DFT results

## alpha-Al2O3 (space group R-3c)
PBE0 results
calculated E_g (direct): 8.91 eV
experiment: band gap 8.8 eV (α, direct)